amorphous Ga2O3, O atom (neighbours Ga at 1.91 Å (which has 4 O), Ga at 1.93 Å (5 O), Ga at 2.24 Å (5 O), Ga at 2.27 Å (5 O); 1.55 Å from the defect) at an O vacancy (charge +2; the missing O was bonded to 3 Ga; nearest metals Ga at 1.7 Å, Ga at 2.0 Å, Ga at 2.8 Å, Ga at 3.3 Å and Ga at 3.3 Å)
functional: HSE06 on r2SCAN geometries
remark: such values missed their lab check; a learned potential made the glass; includes a lasting rearrangement of the glass
¹⁷O NMR quadrupolar coupling parameter C_Q: 3.78 MHz
quadrupolar asymmetry parameter ηQ: 0.53

trinickel aluminide (Ni3Al) (Pm-3m, no. 221), randomly located aluminum vacancy defects (V_Al), starting from ferromagnetic order, with defects on 48% of aluminum positions, or 12.0 out of 100 sites in the crystal
functional: PBEsol
remark: any ferromagnetism of this host is weak, and may not be real; the lattice partly rebuilt itself on relaxing; a cell changed shape, which a film might not allow
N(EF): 1.3 states/(eV atom)

polar orthorhombic ZrO2 (space group Pca2_1) with 3.12% of the cations replaced by Y and 1.56% of the anions replaced by H, zero external stress, single Zr31YO63H SQS cell, concerted ferroelectric switching via tetragonal geometry
functional: r2SCAN+rVV10
remark: this method missed its lab check; real films switch at far lower fields
ideal coercive field from the steepest point of the switching energy profile, forward: 9.8 MV/cm
intrinsic coercive field from the maximum slope of the switching path, backward: 9.4 MV/cm

ferroelectric Pca2_1 Hf0.5Zr0.5O2(001) film sandwiched between Ti-terminated TiN(111) electrodes under short-circuit conditions, 8 cation planes thick, ordered alloy, rock-salt TiN strained to fit the film, abrupt single-domain model, polarization counted from cubic fluorite, with Al in place of the metal of the electrode's first plane at its top interface, polarized toward the top interface, at the interface that the polarization points away from
functional: r2SCAN+rVV10
remark: not checked against measurements; the film became distorted at an interface
out-of-plane separation Δz between the film's outermost cations and the electrode's terminating plane: 2.76 Å
vertical buckling in the electrode's terminating layer at the interface: 0.17 Å
Bader charge summed over the near half of the electrode, per interface area: 5.67 e/nm²
mean QTAIM charge of the outermost O atoms in the film: -1.40 e
Δz_max of the film's O beyond its outermost cations: 1.69 Å

(111) face of bare platinum, ordered monolayer of the phosphonic acid C8H19O3P (R-PO(OH)2 → RPO3H* + ½ H2, R = octyl), packing density 4.28 molecules/nm², 2 per supercell
functional: optB88-vdW on rev-vdW-DF2 geometries
remark: not checked against measurements; noisy by about 0.05 eV
work function Φ of the uncoated substrate: 6.00 eV

alpha-cristobalite SiO2 (101) surface carrying 4.9 × 10¹⁴ single silanols/cm², band of the Mo-O stretch of OH bonded to Mo (mixed with the motion of the slab's own bonds; one mode per cell) at the reacting site after the step O-MoCl3(OH)* + H2O → O-MoCl2(OH)2* + HCl (earlier: MoCl5 binds at O-H and loses Cl as HCl, then H2O replaces the grafted group's Cl with OH, releasing HCl), in-plane cell area of 1.6 nm²
functional: r2SCAN+rVV10
remark: not checked against measurements; the product may have lower forms; less sure, as it couples to atoms that were held
IR intensity per cell with the field normal to the surface: 3.5 km/mol

heterobilayer of SnSSe over ZrS2, stacked AbC BaC, with atomic planes Se, Sn, S from the bottom up in the upper layer, stacking order: bottom → top, anions: uppercase, in-plane lattices: strained to match
functional: LDA
remark: not checked against measurements
relative energy ΔE (reference: AbC AcB stacking): 24.69 meV per unit cell
spacing of the atomic planes bounding the van der Waals gap: 2.954 Å
out-of-plane potential difference (top minus bottom, in vacuum): -256.2 mV
interlayer C-mode frequency (rigid-layer approximation): 11.7 cm^-1
ω_LBM (rigid layers): 35.2 cm^-1

monoclinic hafnium(IV) oxide, Sr–F defect pair (Sr(Hf)–F(O)), charge 0, spin 1/2, on the O site with 3 Hf at a mean 2.08 Å, about C1 symmetry, nucleus: O with 2 Hf at 2.03 to 2.10 Å, 1 O at 2.09 Å and 1 Sr at 2.37 Å, with the most spin
functional: HSE06
remark: this charge is never the stable one
principal component of A(¹⁷O) with the smallest absolute value: 35.8 MHz
¹⁷O principal hyperfine coupling constant (middle by magnitude): 37.5 MHz
¹⁷O principal hyperfine coupling constant (largest in magnitude): -237 MHz
A_iso^core(¹⁷O): 78.3 MHz

outward migration of O at the tetragonal MoSi2(110) surface with mixed Mo/Si termination, oxygen at 1.9 atoms per nm², moving from its lowest energy minimum at depths of 2.15 to 4.3 Å to its lowest at depths up to 2.15 Å
functional: r2SCAN+rVV10 on rescaled rev-vdW-DF2 geometries
remark: not checked against measurements
zero-point-exclusive overall barrier height: 0.86 eV

ZrCp(NMe2)3 adsorbed on a free monolayer of WSe2, coverage 0.66 × 10¹⁴ cm⁻², molecular state
functional: r2SCAN+rVV10
E_def,surf: 0.00 eV
deformation energy of the adsorbate: 0.05 eV
interaction energy between the deformed adsorbate and the deformed surface: -0.80 eV
nonlocal dispersion contribution to the adsorption energy: -0.64 eV

amorphous In-Zn oxide (In:Zn = 5:1), O atom (bonded to 3 In at 2.07 to 2.20 Å), defect-free, quenched sample 6
functional: r²SCAN
remark: such values missed their lab check; a learned potential made the glass
¹⁷O NMR quadrupolar coupling parameter C_Q: 2.30 MHz
quadrupolar asymmetry parameter ηQ: 0.64

V_S–Cl complex near the a-HfO2/1L-WS2 interface, 1.5 Å from interface 1, on the WS2 monolayer side
functional: HSE06+D3(BJ)
remark: one site in one model; not checked against measurements
Eb (>0 bound, free Cl atom reference) with EF at the VBM of ML WS2: 4.99 eV
passivation energy relative to a free Cl atom (positive for binding), mid-gap Fermi level of monolayer WS2: 3.95 eV

freestanding anatase (I41/amd) TiO2 (101) slab with 6 cation layers, bare 2×1 slab cell with 2 N on O sites and 1 vacant O site per 39 Å² cell, dopants in the outermost cation layer
functional: r2SCAN+rVV10
remark: this method missed its lab check
dopant segregation energy with respect to the film centre (negative if favourable): -0.139 eV per N

wurtzite gallium mononitride (P6_3mc, no. 186), substitutional Pd impurity at the Ga site, +1 charge state, spin-1, near-C_3v symmetry
functional: DD-PBE0 on HSE06 geometries
total spin population on the Ga atoms: 0.05 electrons
total spin population on the N atoms: 1.16 electrons
total spin population on the Pd atoms: 0.80 electrons

bare, unpassivated (100) MgO, O atom (bonded to C; accepting an H bond from O) of intact adsorbed hexafluoroacetylacetone (enol), adsorbed at an areal density of 0.71/nm²
functional: HSE06 ΔSCF on r2SCAN+rVV10 geometries
remark: its lab check passed, but had no case like this; at best metastable, as a reacted form is lower; a bond of the surface opens
EB(O 1s) (adsorbate-free surface E_vac = 0, calibrated to one experimental line): 535.56 eV
O 1s binding energy shift relative to the substrate peak: 1.87 eV

adsorbed niobium cluster of 2 atoms on clean distorted cubic TaN(100), lowest-energy geometry found, no chemical reaction with the support
functional: r2SCAN+rVV10
remark: this method missed its lab check; the program warned about an electronic state; the slab's magnetism may be an artefact; a soft, vacancy-free slab, unlike the real crystal
energy per atom relative to the bulk metal: 1.76 eV
per-atom atomisation energy of the adsorbed cluster into gas-phase atoms, leaving the clean slab: 5.00 eV

trimolybdenum silicide (Mo3Si) (Pm-3n, no. 223), Cr3Si-type crystal, [010] shear loading on (001), cell otherwise free to relax
functional: PBEsol
remark: past the first instability in r2SCAN
shear stress (true) at 31.5% applied shear strain: 23.9 GPa
shear stress (true) at 35% applied shear strain: 24.3 GPa
shear stress (true) at 38.5% applied shear strain: 24.3 GPa
shear stress (true) at 42% applied shear strain: 23.7 GPa

solid Mo(iPr-guan)(NtBu)2Cl, hypothetical C2/c molecular crystal with 4 formula units in the primitive cell, packing taken from the W analog
functional: r2SCAN-D4//rev-vdW-DF2
remark: the same calculation in rev-vdW-DF2 missed its lab check on differences between like compounds
energy of sublimation in the static-lattice approximation: 118.0 kJ mol⁻¹
ΔH_sub(298 K) estimated as ΔE_static − 2RT: 113.1 kJ mol⁻¹
static sublimation energy (D4 dispersion term only): 78.1 kJ mol⁻¹

wurtzite zinc monoxide, substitutional Cr impurity at the Zn site, spin-polarized, total moment 2 μB at charge state +2 and 3 μB at charge state +1
functional: r²SCAN
remark: such barriers missed their lab check, and real ones can be far lower
classical activation energy for hole capture at charge +1, from the CC diagram: 0.00 eV

atomic iodine adsorbed on Si-terminated Mo5Si3(110)
functional: detailed balance with unit sticking on RPBE//rev-vdW-DF2
remark: the same calculation in rev-vdW-DF2 missed its lab check on binding energies
log10 k_des (s⁻¹) at 200 °C: -11.7
log10 k_des (s⁻¹) at 300 °C: -7.2
log10 k_des (s⁻¹) at 400 °C: -4.1

5-layer stack of H-MoTe2 in AbA BcB AbA CaC AbA stacking, site order: bottom to top, uppercase = anion
functional: HSE06 on r2SCAN+rVV10 geometries
remark: not checked against measurements
CB edge position (0.60 of the way from the zone centre to K) vs. top vacuum level: -3.808 eV
share of the CBM partial charge density in layer 1 from the bottom: 4 %
share of the CBM partial charge density in layer 2 from the bottom: 12 %
share of the CBM partial charge density in layer 3 from the bottom: 30 %
share of the CBM partial charge density in layer 4 from the bottom: 41 %
share of the CBM partial charge density in layer 5 from the bottom: 13 %

gaseous SePh2, name: diphenylselenium
functional: ωB97M-V without VV10//ωB97X-D3(BJ)
remark: not checked against measurements
static electronic polarizability (αxx + αyy + αzz)/3: 25.3 Å^3

amorphous In-Ga-Zn oxide (In:Ga:Zn = 3:2:1), In atom (bonded to 6 O at 2.07 to 2.35 Å), defect-free, quenched sample 4
functional: r²SCAN
remark: such values missed their lab check, which had only other elements; a learned potential made the glass
QCC C_Q for In-115: 217 MHz
quadrupolar asymmetry parameter ηQ: 0.59

aqueous species V(H2PO4)(OH)(H2O)4⁺, octahedral, triplet, ligand bound by 1 phosphoryl O, protonated at phosphoryl O ×2; ligand, in any protonation state: phosphate
functional: ωB97M-V/SMD//B3LYP-D4 with 12 explicit outer waters
total intrinsic atomic orbital (IAO) charge on the outer waters: 0.44 e